compound  symmetry  method  result
Na2AgSb  Cmcm  r2SCAN+rVV10  distance to the convex hull 0.0 meV per atom; atomisation energy per atom 2.48 eV per atom; D_calc 4.46 g/cm^3; E_form (SOC) -0.419 eV per atom
CsSbClF3  I-42m  HSE06  calculated band-gap energy 4.75 eV